At the DFT-r2SCAN level, the point defect Hg_Al (site 1 of 2) in Al4 Ga1 N2 P3 (No. 119) (on 1 of 20 sublattice sites) (remark: doubtful) shows a net spin moment of the cell of 0.333 μB and a largest spin moment on one atom of 0.036 μB.
At the DFT-r2SCAN level, the point defect Cd_Tl (next to 2 At and 4 Br) in At1 Br3 Tl4 (No. 65) (on 1 of 16 sublattice sites) shows a net spin moment of the cell of 1 μB and a largest spin moment on one atom of 0.440 μB.
At the DFT (LDA) level, the neutral point defect V_Ga in Al4 As1 Ga1 P4 (No. 82) (supercell size: 40 atoms) shows a net spin moment of the cell of 2.922 μB and a largest spin moment on one atom of 0.198 μB.
At the DFT (LDA) level, the point defect Co_Cu in Cu1 In1 Pd2 (No. 123) (on 1 of 8 sublattice sites) shows a net spin moment of the cell of 1.627 μB and a largest spin moment on one atom of 1.655 μB.
According to r2SCAN+D3(BJ), Sb substituting for Se (site 2 of 3) in InGa3TeSe3 (P3m1) (1 in 12) (remark: doubtful: the moment doesn't fit the electron count, so bands are partly filled on this k-mesh) has a net spin moment of the cell of 0.556 μB and a largest spin moment on one atom of 0.054 μB.
According to DFT-PBEsol, the neutral point defect O_i in Cd1 K2 N12 (No. 12) (supercell size: 45 atoms) has a net spin moment of the cell of 2 μB.
According to EV93, the point defect Cu_Si in nickel orthosilicate (Ni2SiO4) (No. 227) (on 1 of 4 sublattice sites) has a net spin moment of the cell of 13 μB and a largest spin moment on one atom of 1.509 μB.
At the DFT-PBEsol level, the point defect Al_Mn in a sheet of Ca1 Cl4 Mn1 (on 1 of 6 sublattice sites) shows a net spin moment of the cell of 24 μB and a largest spin moment on one atom of 4.356 μB.
At the DFT-r2SCAN level, the neutral point defect V_O (3-fold site) in Cu1 Li2 Ni1 O4 (No. 10) (supercell size: 32 atoms) (remark: doubtful) shows a net spin moment of the cell of 1.568 μB.
At the DFT-r2SCAN level, the point defect Y_Zr (site 4 of 4) in O11 Sr4 Zr4 (No. 1) (on 1 of 8 sublattice sites) shows a net spin moment of the cell of 1 μB and a largest spin moment on one atom of 0.049 μB.
According to DFT-PBEsol, the point defect Ga_V in O6 U1 V2 (No. 162) (on 1 of 6 sublattice sites) has a net spin moment of the cell of 10 μB and a largest spin moment on one atom of 1.042 μB.
According to DFT (LDA), Zn substituting for In (next to 3 P and 1 Sb) in In4P2AsSb (P3m1) (1 in 16) (remark: doubtful) has a net spin moment of the cell of 0.000 μB and a largest spin moment on one atom of 0.000 μB.
According to WC, the point defect Mo_Pt in tetragonal platinum(II) sulfide (dopant: Mo, 5%) (remark: doubtful: the moment doesn't fit the electron count, so bands are partly filled on this k-mesh) has a net spin moment of the cell of 0.541 μB and a largest spin moment on one atom of 0.363 μB.
At the DFT-HSE06 level, a neutral Ti-on-Zr antisite in CrTi2ZrN4 (P4/mmm) (32-atom cell) (remark: doubtful) shows a net spin moment of the cell of 11.83 μB.
At the DFT-r2SCAN level, the point defect Sb_Te (site 5 of 6) in Mg1 Te6 Zn5 (No. 156) (on 1 of 18 sublattice sites) (remark: doubtful) shows a net spin moment of the cell of 0.334 μB and a largest spin moment on one atom of 0.057 μB.
At the HISS level, Bi substituting for Cr in Fr2CrSe2 (Ibam) (1 in 6) shows a net spin moment of the cell of 21 μB and a largest spin moment on one atom of 3.934 μB.
According to TASK, a substitutional vanadium impurity at the Ga site in delafossite copper gallium oxide (No. 166) (dopant: V, 25%) has a net spin moment of the cell of 2 μB and a largest spin moment on one atom of 1.925 μB.
According to optB88-vdW, the neutral point defect V_O (site 5 of 5) in O11 Sr4 Ti4 (No. 25) (supercell size: 38 atoms) (remark: doubtful) has a net spin moment of the cell of 2.505 μB.
At the TM level, the point defect Sb_Mo (site 1 of 2) in Ba1 Mo6 Te6 (No. 174) (on 1 of 12 sublattice sites) shows a net spin moment of the cell of 0.999 μB and a largest spin moment on one atom of 0.145 μB.
At the DFT-PBEsol level, the point defect Sb_Se (site 2 of 5) in Cd4 S3 Se5 Zn4 (No. 156) (on 1 of 15 sublattice sites) (remark: doubtful: the moment doesn't fit the electron count, so bands are partly filled on this k-mesh) shows a net spin moment of the cell of 0.720 μB and a largest spin moment on one atom of 0.195 μB.
At the DFT-PBEsol level, the point defect Te_Al in Rh2O3(II)-type alumina (dopant: Te, 12.5%) (remark: doubtful) shows a net spin moment of the cell of 0.120 μB and a largest spin moment on one atom of 0.024 μB.
According to vdW-DF-cx, Ga substituting for Mg (6-fold site) in Mg2SiO4 (Cmc21) (1 in 12) has a net spin moment of the cell of 0.959 μB and a largest spin moment on one atom of 0.413 μB.
According to DFT-r2SCAN, Re substituting for Mg in chalcopyrite MgSiP2 (I-42d) (1 in 16) has a net spin moment of the cell of 1 μB and a largest spin moment on one atom of 0.370 μB.
At the DFT-PBEsol level, the point defect F_O (site 1 of 4) in La1 Lu1 Nb2 O8 (No. 3) (on 1 of 16 sublattice sites) (remark: doubtful: the cell isn't fully relaxed) shows a net spin moment of the cell of 0.163 μB and a largest spin moment on one atom of 0.021 μB.